Formula; Space group; System; Method; Relative energy vs. the P4/nbm polymorph [meV/atom]
ordered Hf0.5Ti0.5O2; No. 125; geometry optimized from the Pban phase; PW91; 0.000
ordered Hf0.5Zr0.5O2; No. 18; -; DFT-PBE; -36.70